crystal & space group & case & method & frequency of the lowest Γ-point optical mode (negative values denote imaginary frequencies) [cm^-1] \\
\hline
tetragonal lanthanum zinc oxide La$_{4}$Zn$_{2}$O & No. 139 & - & hybrid DFT (HSE06) & 59.77 \\
tetragonal ordered Cd$_{0.5}$Mg$_{0.5}$Se & No. 123 & - & DFT (LDA) & 50.60 \\
monoclinic ordered Zn$_{0.5}$Cd$_{0.25}$Hg$_{0.25}$S$_{0.75}$Se$_{0.25}$ & No. 6 & biaxial ε$_{∥}$ = -2.4%, (001) plane & DFT (r2SCAN) & 20.50 \\
Ga2B2N3As & Cm & - & DFT (r2SCAN) & -300.1 \\